{"compound": "PrCo(CN)6", "space_group": "P63/mmc", "method": "r2SCAN", "nearest-neighbour C–N distance [angstrom]": 1.16, "nearest-neighbour Co–C distance [angstrom]": 1.87, "nearest-neighbour Pr–N distance [angstrom]": 2.49}
{"compound": "SrThS3", "space_group": "Pnma", "method": "r²SCAN+rVV10", "nearest-neighbour Th–S distance [angstrom]": 2.75, "nearest-neighbour Sr–S distance [angstrom]": 2.92}
{"compound": "C6H9AsO6", "space_group": "R3c", "method": "r²SCAN+rVV10", "nearest-neighbour C–H distance [angstrom]": 1.09, "nearest-neighbour C–O distance [angstrom]": 1.23, "nearest-neighbour As–O distance [angstrom]": 1.86}
{"compound": "V2MnRh9", "space_group": "P4/mmm", "method": "r2SCAN", "nearest-neighbour V–Rh distance [angstrom]": 2.60, "nearest-neighbour spacing d(Rh–Rh) [angstrom]": 2.65, "nearest-neighbour Mn–Rh distance [angstrom]": 2.68}
{"compound": "La3CmO4Cl4", "space_group": "Pmm2", "method": "r2SCAN", "minimum Cm–O interatomic distance [angstrom]": 2.32, "nearest-neighbour La–O distance [angstrom]": 2.38, "nearest-neighbour La–Cl distance [angstrom]": 3.15, "minimum Cm–Cl interatomic distance [angstrom]": 3.16}
{"compound": "WCo6Al5", "space_group": "Cmmm", "method": "r2SCAN", "nearest-neighbour Co–Al distance [angstrom]": 2.47, "nearest-neighbour W–Co distance [angstrom]": 2.47}
{"compound": "Ag4Au3Ge", "space_group": "Immm", "method": "r2SCAN", "nearest-neighbour Ag–Au distance [angstrom]": 2.84, "nearest-neighbour Ag–Ge distance [angstrom]": 2.84}
{"compound": "BaNi3S3", "space_group": "P63/m", "method": "r2SCAN", "nearest-neighbour Ni–S distance [angstrom]": 2.30, "nearest-neighbour Ba–S distance [angstrom]": 3.26}
{"compound": "BaSiTeO6", "space_group": "P312", "method": "r2SCAN", "nearest-neighbour Si–O distance [angstrom]": 1.81, "nearest-neighbour Te–O distance [angstrom]": 1.93, "nearest-neighbour Ba–O distance [angstrom]": 2.69}
{"compound": "NbPd2Au", "space_group": "Pmmn", "method": "r2SCAN", "nearest-neighbour Pd–Au distance [angstrom]": 2.78, "nearest-neighbour spacing d(Pd–Pd) [angstrom]": 2.78, "nearest-neighbour Nb–Au distance [angstrom]": 2.79}
{"compound": "delafossite PrCuO2", "method": "r2SCAN", "nearest-neighbour Cu–O distance [angstrom]": 1.80, "nearest-neighbour Pr–O distance [angstrom]": 2.43}
{"compound": "Mg3RhAg2", "space_group": "P-3m1", "method": "r2SCAN", "nearest-neighbour Mg–Ag distance [angstrom]": 2.71, "nearest-neighbour Mg–Rh distance [angstrom]": 2.75}
{"compound": "Sr2LaAu", "space_group": "P4mm", "method": "r2SCAN", "nearest-neighbour La–Au distance [angstrom]": 3.14, "nearest-neighbour Sr–Au distance [angstrom]": 3.42, "nearest-neighbour spacing d(Sr–Sr) [angstrom]": 3.88}
{"compound": "Cs3Rb2OsO6", "space_group": "C2/m", "method": "r2SCAN", "nearest-neighbour Os–O distance [angstrom]": 1.90, "nearest-neighbour Cs–O distance [angstrom]": 2.84, "nearest-neighbour Rb–O distance [angstrom]": 2.85}
{"compound": "MgNiAl4", "space_group": "Cmcm", "method": "r2SCAN", "nearest-neighbour Ni–Al distance [angstrom]": 2.36, "nearest-neighbour spacing d(Al–Al) [angstrom]": 2.71, "nearest-neighbour Mg–Ni distance [angstrom]": 2.74}
{"compound": "K4H2S", "space_group": "I41/amd", "method": "r²SCAN+rVV10", "nearest-neighbour K–H distance [angstrom]": 2.81, "nearest-neighbour K–S distance [angstrom]": 3.05}
{"compound": "Cs3CuHg2F9", "space_group": "C2/m", "method": "r²SCAN+U", "nearest-neighbour Cu–F distance [angstrom]": 1.94, "nearest-neighbour Hg–F distance [angstrom]": 2.21, "nearest-neighbour Cs–F distance [angstrom]": 3.02}
{"compound": "TiTa3Mn4", "space_group": "P4/mmm", "method": "r2SCAN", "nearest-neighbour Ta–Mn distance [angstrom]": 2.60, "nearest-neighbour Ti–Mn distance [angstrom]": 2.62}
{"compound": "Ca4ScPd5", "space_group": "P4/mmm", "method": "r2SCAN", "nearest-neighbour Sc–Pd distance [angstrom]": 2.83, "nearest-neighbour Ca–Pd distance [angstrom]": 3.01}
{"compound": "Mg2Zr2NiPtZn2", "space_group": "P-4m2", "method": "r2SCAN", "nearest-neighbour Zr–Ni distance [angstrom]": 2.75, "nearest-neighbour Zr–Zn distance [angstrom]": 2.75, "nearest-neighbour Mg–Ni distance [angstrom]": 2.77, "nearest-neighbour Mg–Zn distance [angstrom]": 2.77, "nearest-neighbour Mg–Pt distance [angstrom]": 2.80}
{"compound": "Rb2K6Hg3O", "space_group": "C2/m", "method": "r2SCAN", "nearest-neighbour K–O distance [angstrom]": 2.59, "nearest-neighbour K–Hg distance [angstrom]": 3.56, "nearest-neighbour Rb–Hg distance [angstrom]": 3.66}
{"compound": "PdCuAu5", "space_group": "Cmmm", "method": "r2SCAN", "nearest-neighbour Pd–Au distance [angstrom]": 2.77, "nearest-neighbour spacing d(Au–Au) [angstrom]": 2.80, "nearest-neighbour Cu–Au distance [angstrom]": 2.80}
{"compound": "LaInGeS4", "space_group": "P21", "method": "r²SCAN+rVV10", "nearest-neighbour Ge–S distance [angstrom]": 2.20, "nearest-neighbour La–S distance [angstrom]": 2.93, "nearest-neighbour In–S distance [angstrom]": 2.99}
{"compound": "Sc6Co2Sn", "space_group": "Immm", "method": "r2SCAN", "nearest-neighbour spacing d(Co–Co) [angstrom]": 2.19, "nearest-neighbour Sc–Co distance [angstrom]": 2.46, "nearest-neighbour Sc–Sn distance [angstrom]": 2.90}
{"compound": "Rb3CuSe2", "space_group": "R-3c", "method": "r²SCAN+rVV10", "nearest-neighbour Cu–Se distance [angstrom]": 2.24, "nearest-neighbour Rb–Se distance [angstrom]": 3.42}
{"compound": "Heusler Fe2TiGe", "method": "r2SCAN", "nearest-neighbour Fe–Ge distance [angstrom]": 2.48, "nearest-neighbour Fe–Ti distance [angstrom]": 2.48}
{"compound": "MnPaReO6", "space_group": "P-31c", "method": "r²SCAN+U", "nearest-neighbour Re–O distance [angstrom]": 1.97, "nearest-neighbour Pa–O distance [angstrom]": 2.19, "nearest-neighbour Mn–O distance [angstrom]": 2.23}
{"compound": "cubic elpasolite Rb2NaHoF6", "method": "r2SCAN", "nearest-neighbour Ho–F distance [angstrom]": 2.15, "nearest-neighbour Na–F distance [angstrom]": 2.26, "nearest-neighbour Rb–F distance [angstrom]": 3.11}
{"compound": "Ag3UI2Cl6", "space_group": "C2/m", "method": "r²SCAN+U", "nearest-neighbour U–Cl distance [angstrom]": 2.54, "nearest-neighbour Ag–I distance [angstrom]": 2.77}
{"compound": "TbNiSi2", "space_group": "Cmcm", "method": "r2SCAN", "nearest-neighbour Ni–Si distance [angstrom]": 2.25, "nearest-neighbour Tb–Si distance [angstrom]": 3.02}
{"compound": "CsMg4SbAs2", "space_group": "P4/mmm", "method": "r²SCAN+rVV10", "nearest-neighbour Mg–As distance [angstrom]": 2.63, "nearest-neighbour Mg–Sb distance [angstrom]": 2.93, "nearest-neighbour Cs–As distance [angstrom]": 3.97}
{"compound": "CuZn4Ga", "space_group": "I4/mcm", "method": "r2SCAN", "nearest-neighbour Cu–Ga distance [angstrom]": 2.34, "nearest-neighbour Cu–Zn distance [angstrom]": 2.58}